hydrogen-passivated Ge(100)-2×1 surface with one hydrogen atom on each dimer atom, etch step (*Ge)2(*GeH)GeH + CF2(g) → (*Ge)(*GeH)GeH-CF2-*Ge (CF2 inserting into the Ge-Ge back bond), simulation cell of 1.28 nm²; RPBE//r2SCAN+rVV10 (remark: r2SCAN+rVV10 missed its lab check on barriers); activation energy Ea with respect to the adsorbed reactant state: 0.59 eV; ETS (relative to separated reactants): 0.82 eV; reverse barrier: 1.46 eV; overall energy barrier (largest rise from any state to a later one): 0.82 eV
hydroxylated α-Al2O3(0001) surface with 15.3 bridging OH groups per nm², Al atom (in C2H6AlO3; bonded to 2 C and O, and to 2 O of the surface) of the adsorbed product of the step O-AlMe2* + O3 → O-AlMe(CH2-OOOH)* (earlier: AlMe3 monomer binds at O-H and loses Me as CH4), θ = 0.73 nm⁻²; r2SCAN+rVV10 (remark: the product may have lower forms); minimum Al–C bond length: 1.99 Å; largest bond length d(Al–C): 2.04 Å; length of the Al–O bond: 2.13 Å; shortest Al–O bond length to the surface: 1.79 Å; longest adsorbate–surface Al–O bond: 2.06 Å; height along the surface normal, measured from the adsorbate-free slab's topmost heavy atom: 1.5 Å
dissociative ionization of gaseous WO(NH2) by electron impact to give WO + NH2⁺ + 2 e⁻; ωB97M-V//ωB97X-D3(BJ) (remark: not checked against measurements; a ground state's spin is unsure); thermodynamic energy threshold E_thr at 0 K: 14.95 eV
monoclinic HfO2 (space group P21/c), C on O's site, threefold O site, charge +4, C relaxed off the site, like an interstitial beside a vacancy, no free-carrier scattering, 1e20 defects/cm³; PBEsol (partly with r2SCAN force constants) + T-matrix and Boltzmann transport (remark: the same calculation in r2SCAN missed its lab check on dopants that give free carriers; the defect's scattering is probably a little low; the host's anharmonic force constants fit less well than usual); mode-averaged phonon-defect scattering rate at ν = 1.5 THz: 20 ns⁻¹; mode-averaged phonon-defect scattering rate at ν = 2 THz: 74 ns⁻¹; mode-averaged phonon-defect scattering rate at ν = 3 THz: 110 ns⁻¹; mode-averaged phonon-defect scattering rate at ν = 4 THz: 130 ns⁻¹; mode-averaged phonon-defect scattering rate at ν = 6 THz: 160 ns⁻¹; mode-averaged phonon-defect scattering rate at ν = 8 THz: 170 ns⁻¹
bare C54-TiSi2(001), reaction Si(nPr)(OMe)3 → Si(nPr)(OMe)2* + OMe* (Si(nPr)(OMe)3 = trimethoxy(propyl)silane), 1.57 nm² cell, gas at 10 Pa; transition-state theory on r2SCAN+rVV10 (remark: this method missed its lab check on sticking probabilities; a lower, reacted state exists; includes a rearrangement of the surface; other bonds change too; the product can fall back, so it assumes a further step that takes 1 s; the slab has a lower form); log10(net TOF / s⁻¹) at 150 °C, without competing reactions: 0.0; log10(net TOF / s⁻¹) at 250 °C, without competing reactions: 0.2; log10(net TOF / s⁻¹) at 350 °C, without competing reactions: 0.2; log10(net TOF / s⁻¹) at 450 °C, without competing reactions: -1.4
Cu(CH3C(O)CHC(CH2)O) adsorbed on Al-terminated θ-CuAl2(001); rev-vdW-DF2; Cu–O bond length in the adsorbate: 2.16 Å
non-crystalline In-Zn oxide of metal composition In:Zn = 1:3, O atom (bonded to 1 In and 3 Zn; 2.93 Å from the defect) at an O vacancy holding one H (charge -1; as H on metal; the missing O was bonded to 1 In and 3 Zn; nearest metals Zn at 1.5 Å, Zn at 1.8 Å, In at 2.0 Å, Zn at 2.5 Å and Zn at 3.1 Å); r²SCAN (remark: not checked against measurements; a learned potential made the glass; it may ionize in a larger cell; metals trap two of the electrons, and in HSE06 such forms are almost never as stable as charge +1; without the cell's charged background, about 0.2 eV higher per unit of positive charge; with the core hole its sign may differ); O 1s binding energy shift without final-state effects, relative to the O average in the defect-free film: -0.15 eV; O 1s BE shift (initial state only, same atom, defective minus pristine): 0.09 eV
non-crystalline In-Ga oxide of metal composition In:Ga = 3:1, In atom (neighbours O at 2.09, 2.10, 2.13, 2.21 and 2.21 Å; nearest metal In at 3.24 Å; 2.32 Å from the defect) at an O vacancy (charge +1; the missing O was bonded to 3 In and 1 Ga; nearest metals Ga at 1.8 Å, In at 2.3 Å, In at 2.4 Å, In at 3.2 Å and In at 3.7 Å); r²SCAN (remark: a learned potential made the glass; it may ionize in a larger cell; this form is never the stable one in HSE06); Ns↑ − Ns↓ in the atom's PAW sphere: 0.005 electrons; p spin population ρp inside the atom's PAW sphere: 0.005 electrons; on-site d spin population (PAW sphere): 0.003 electrons
m-HfO2(001) on a-SiO2, added Hf atom (bonded to 6 O at 1.98 to 2.22 Å; 1.1 Å into the amorphous SiO2 from the interface) at interstitial Hf (charge 0; 1.1 Å into the amorphous SiO2 from the interface) in a stack; r2SCAN ΔSCF on HSE06 geometries (remark: atoms' shifts narrowly missed their lab check; one small model of the interface; includes a wider rearrangement of the stack; atoms move off their sites; the frozen core made Hf's shifts 21% too large in test molecules; includes this model's interface dipole); Hf 4f BE shift vs. the mean BE inside defect-free m-HfO2: 0.12 eV
clean GaAs(001)-β2(2×4), reaction Ga(C2H5)3(g) → Ga(C2H5)2* + C2H5* (dissociative adsorption; Ga(C2H5)2 goes to the As atom and C2H5 to the Ga atom) at a threefold atom at the trench's edge and the dimer atom that it bears (bare Ga and bare As), 2.55 nm² cell; r2SCAN+rVV10 (remark: not checked against measurements); precursor-state adsorption energy before reaction (negative = bound): -1.14 eV; E_rxn (product vs. separated reactants): -1.71 eV
prereactive complex in the gas-phase abstraction reaction of IrCl3 with CH3 forming IrCl2 and CH3Cl, spin multiplicity 4; ωB97X-D3(BJ); Ir-Cl internuclear distance for the bond broken in going from reactants to products: 2.21 Å; MBO of the Ir–Cl bond that breaks in the reaction: 1.08; r(C–Cl) for the bond made in the reaction: 3.00 Å; C-Cl Mayer bond order (bond formed by the reaction): 0.04
SnF4(001), reaction Sn(HCOO)* + 3 F* → Sn vacancy + SnF3(HCOO)(g) at a top Sn atom (originally bonded to 6 F), 1.65 nm² cell; ωB97M-V//r2SCAN+rVV10 (remark: not checked against measurements); desorption energy of the volatile etch product: 4.11 eV